Simulation summary

crystal	symmetry	functional	V/N [Å³/atom]
YIr2Ge4	Pnma	DFT-r2SCAN	17.2
PdSc2Ge	P2_1/m, no. 11	DFT-r2SCAN	19.1
In2RuCoLa6	Fm-3m, no. 225	DFT-r2SCAN	31.1
LiSnPO5H	P-1, no. 2	DFT-r2SCAN	11.9